## GeO8Si2Zr (C2/m, monoclinic), (001) in-plane biaxial strain of +2.4%
PET-OMAD-S (machine-learned potential) results
V/N: 9.6 Å^3/atom